Computed values

At the DFT-r2SCAN level, CrCoGa (P-3m1) shows an E_f of -0.14 eV per atom.
According to DFT-r2SCAN, triclinic Si₃B₄ (P1̄, #2) has an E_f of 0.04 eV per atom.